Computed values

(100) facet of HfF4, ligand transfer F* + In(CH3)3 → CH3* + InF(CH3)2, which hands CH3 to a top Hf atom (originally bonded to 6 F), surface area of 1.52 nm² per cell | r²SCAN+rVV10 | q_TS(Hf) of the reacting atom (Bader) 2.82 e | q_TS(F) of the reacting atom (Bader) -0.73 e | q_TS(In) of the reacting atom (Bader) 1.38 e | q_TS(C) of the reacting atom (Bader) -0.54 e
chlorinated m-HfO2(-111) with 9.2 Cl/nm², ligand transfer Cl* + Si(CH3)3(NMe2) → NMe2* + SiCl(CH3)3, which hands NMe2 to a top Hf atom (originally bonded to 4 O and 3 Cl), surface area of 1.31 nm² per cell | r²SCAN+rVV10 (remark: includes the strain of a crowded layer) | q_TS(Hf) of the reacting atom (Bader) 2.58 e | q_TS(Cl) of the reacting atom (Bader) -0.70 e | q_TS(Si) of the reacting atom (Bader) 2.71 e | q_TS(N) of the reacting atom (Bader) -1.20 e